First-principles data

With r2SCAN, we obtain for Sr2Pb2YCu3O8 (Pmna) a c-axis electron effective mass of 0.70 m_0, a m_e*[100] of 0.71 m_0 and a m_e* along b of 2.8 m_0.
Calculations on orthorhombic Ni3Si2 (Pnma, #62) with r2SCAN yield a ħω_p (intraband, unscreened) of 4.08 eV, a smallest principal value of unscreened ħω_p of 3.08 eV, a lowest plasmon energy of 19.54 eV, a negative of the ratio of the real to the imaginary part of the permittivity at 633 nm of 0.33, a fraction of incident sunlight absorbed by an opaque specimen of 40 % and a visible light transmission (VLT) through a 10 nm film of 35 %.